Compound; Symmetry; Case; Theory; Remark; Result
ordered Hf0.25Ti0.25Zr0.5S2; C222; (100)-plane biaxial strain: +1.5%; GFN1-xTB (tight binding); -; "strain energy per atom 1.768 meV per atom; half-trace of the in-plane stress tensor (compression negative) 0.823 GPa"
anti-Ruddlesden-Popper Ca4Sb2O; I4/mmm; (001)-plane biaxial strain: +1.6%; CHGNet 0.3.0 (machine-learned potential); -; "strain energy per atom 2.058 meV per atom; half-trace of the in-plane stress tensor (compression negative) 0.986 GPa"
BaPbHf2O6; P4/mmm; -4.5% biaxial strain in the (001) plane; MACE-MPA-0 (machine-learned potential); -; "strain energy per atom 75.53 meV per atom; half-trace of the in-plane stress tensor (compression negative) -20.13 GPa"
ordered SnGe0.5Si1.5N4; Pm; under biaxial strain of +3.6% in the (001) plane, other dimensions fixed; PBEsol; -; "strain energy per atom 32.68 meV per atom; half-trace of the in-plane stress tensor (compression negative) 11.47 GPa"
ZrO2; P42/nmc; -2% uniaxial strain along [110]; PBEsol; -; "strain energy per atom 6.203 meV per atom; uniaxial tensile stress (negative in compression) -8.652 GPa"
Mo2S3Te; P-6m2; +2% biaxial strain in the (0001) plane; MACE-MPA-0+D3(BJ) (machine-learned potential); -; "strain energy per atom 11.92 meV per atom; half-trace of the in-plane stress tensor (compression negative) 4.745 GPa"
orthorhombic PdSi; -; (010)-plane biaxial strain: +3%; PET-OMat-S (machine-learned potential); -; "strain energy per atom 8.120 meV per atom; half-trace of the in-plane stress tensor (compression negative) 2.527 GPa"
TiSnS4; P-3m1; (0001)-plane biaxial strain: +2.4%; PBE+D3(BJ); -; "strain energy per atom 10.53 meV per atom; half-trace of the in-plane stress tensor (compression negative) 3.574 GPa"
H3AlO3; P212121; +2% biaxial strain in the (001) plane, other dimensions held; MACE-MPA-0 (machine-learned potential); -; "strain energy per atom 4.183 meV per atom; half-trace of the in-plane stress tensor (compression negative) 4.581 GPa"
orthorhombic perovskite BaTiO3; -; under biaxial strain of +2.4% in the (100) plane, other dimensions fixed; r2SCAN; -; "strain energy per atom 8.456 meV per atom; half-trace of the in-plane stress tensor (compression negative) 4.420 GPa"
ordered Na0.5Li0.5MgF3; Amm2; under biaxial strain of +2% in the (100) plane, other dimensions fixed; PBEsol+D3; -; "strain energy per atom 3.811 meV per atom; half-trace of the in-plane stress tensor (compression negative) 2.688 GPa"
51R-SiC; -; under biaxial strain of +2% in the (0001) plane, other dimensions fixed; Tersoff (force field); -; "strain energy per atom 14.88 meV per atom; half-trace of the in-plane stress tensor (compression negative) 11.30 GPa"
B2 RuAl; -; (001)-plane biaxial strain: -1%; MACE-MPA-0 (machine-learned potential); -; "strain energy per atom 3.483 meV per atom; half-trace of the in-plane stress tensor (compression negative) -4.126 GPa"
CoAgNi; P3m1; [0001] axis strained by -2.25%, remaining dimensions unchanged; EAM (force field); -; "strain energy per atom 5.027 meV per atom; uniaxial tensile stress (negative in compression) -5.473 GPa"
HfSe2; -; sheet, +2% biaxial strain in its plane; PBEsol; -; "strain energy per atom 8.062 meV per atom; mean normal membrane stress (tension positive) 1.600 N/m"
In6GaAs7; R3m; (0001)-plane biaxial strain: +0.5%; PBE; -; "strain energy per atom 0.441 meV per atom; half-trace of the in-plane stress tensor (compression negative) 0.513 GPa"
stannite-type Cu2CdSnS4; -; (001)-plane biaxial strain: +1.2%; PBEsol; -; "strain energy per atom 1.238 meV per atom; half-trace of the in-plane stress tensor (compression negative) 0.873 GPa"
TaCl2I2; Immm; applied [010]–[100] shear of +6.75%; PET-OMAD-S+D3(BJ) (machine-learned potential); -; "strain energy per atom 4.471 meV per atom; τ_shear 0.764 GPa"
MgZn2O3; Cmc21; uniaxial strain ε = -3% along [010]; PBEsol; -; "strain energy per atom 3.876 meV per atom; uniaxial tensile stress (negative in compression) -3.287 GPa"
ordered Mg0.25Zn0.75O; P3m1; (0001)-plane biaxial strain: +0.5%; PBEsol+D3; -; "strain energy per atom 0.384 meV per atom; half-trace of the in-plane stress tensor (compression negative) 0.972 GPa"
Cu2CdSn; P-6m2; +2.4% biaxial strain in the (11-20) plane, other dimensions held; PET-OMat-S (machine-learned potential); -; "strain energy per atom 9.763 meV per atom; half-trace of the in-plane stress tensor (compression negative) 3.244 GPa"
BaMnSb2; I4/mmm; +1.5% uniaxial strain along [110]; MACE-MPA-0 (machine-learned potential); -; "strain energy per atom 1.065 meV per atom; uniaxial tensile stress (negative in compression) 0.729 GPa"
WTiO4; Cmmm; under biaxial strain of +2% in the (010) plane, other dimensions fixed; PBEsol; doubtful: it includes the strain energy of another functional's geometry; strain energy per atom 33.53 meV per atom
hexagonal perovskite CsMgCl3; -; (0001)-plane biaxial strain: -0.5%; PBEsol+D3(BJ); -; "strain energy per atom 0.335 meV per atom; half-trace of the in-plane stress tensor (compression negative) -0.275 GPa"